1. SnGe2 [Pnnm]: LDA (VWN) density of states within about 0.2 eV of the Fermi energy 0.513 states/eV per atom
2. NbOTe [Pmn21], at 5 GPa: PBE density of states within about 0.2 eV of the Fermi energy 0.597 states/eV per atom
3. ordered In0.25Ga0.75Te [P3m1], +1% equibiaxial strain in (0001): LDA (remark: doubtful) density of states within about 0.2 eV of the Fermi energy 0.023 states/eV per atom
4. NbLiNCl [P-6m2], at 12 GPa: PBE density of states within about 0.2 eV of the Fermi energy 0.479 states/eV per atom
5. ordered PdSi0.25Ge0.75 [Pm]: WC density of states within about 0.2 eV of the Fermi energy 0.257 states/eV per atom
6. TaBiSe4, free-standing 2D crystal, εyy = +1%, other strain components zero, y in-plane and ⊥ shortest lattice vector: MS2 density of states within about 0.2 eV of the Fermi energy 0.276 states/eV per atom
7. ZrC [Fm-3m], on the lattice of TaC: PBEsol density of states within about 0.2 eV of the Fermi energy 0.134 states/eV per atom, VRH shear modulus G 231.6 GPa, Hill-averaged Young's modulus 585.3 GPa, elastic stiffness c11 877.7 GPa, elastic stiffness c12 180.3 GPa, elastic stiffness c44 175.1 GPa [lab value: unstrained ZrC (B1, Fm-3m): Young's modulus 400 GPa; unstrained ZrC (cubic, Fm-3m): shear modulus 170 GPa (293 K, polycrystal average from single-crystal data)]
8. rocksalt ZrN: AM05 density of states within about 0.2 eV of the Fermi energy 0.326 states/eV per atom, Fermi-surface average of vF 10.37 10⁵ m/s
9. HfTaNb2C4 [P-6m2], -1.5% uniaxial strain along [0001]: PBE density of states within about 0.2 eV of the Fermi energy 0.313 states/eV per atom, elastic strain energy 5.537 meV/atom, applied uniaxial stress (σ > 0 for tension) -8.852 GPa
10. L12 Ir3Ta: WC density of states within about 0.2 eV of the Fermi energy 0.377 states/eV per atom, Fermi-surface average of vF 5.911 10⁵ m/s
11. Mn3CoNi4 [Cmmm], -0.8% biaxial strain in the (001) plane: PBE (remark: doubtful) density of states within about 0.2 eV of the Fermi energy 0.876 states/eV per atom, spin polarization ratio near the Fermi energy -32.82 %
12. CdSb [Pmmm]: PW91 density of states within about 0.2 eV of the Fermi energy 0.518 states/eV per atom, Fermi-surface average of vF 11.70 10⁵ m/s